DFT results

The reaction O-SiH2(NHtBu)* + H2O2 → O-SiH(NHtBu)(OH)* + H2O (oxidant's insertion; following O-H* + SiH2(NHtBu)2 → O-SiH2(NHtBu)* + tBuNH2; the grafted Si is bonded to one O of the surface) on hydroxylated α-cristobalite SiO<sub>2</sub>(101) (single silanols, 4.9 OH/nm²) (1.63 nm² cell) was studied in r2SCAN+rVV10, where its highest occupied level of the slab (before the step, relative to vacuum) equals -6.45 eV, its lowest unoccupied level of the slab (before the step, relative to vacuum) equals -1.18 eV and its change in the cell's outward dipole (at the transition state, from the surface before the step) equals 0.05 e Å.